Formula & Space group & Method & Electronic density of states near the Fermi level (within about 0.4 eV) [states/eV per atom] & Spin polarization near EF [%] & Maximum atom-resolved spin moment [μ_B] \\
\hline
orthorhombic TaNbCo4 & Cmc2_1 & r²SCAN & 1.177 & -17.28 & 1.741 \\